Computed values

DFT-r2SCAN gives EuPtZn2Ge [I4mm] a volume per atom of 19.2 A^3/atom.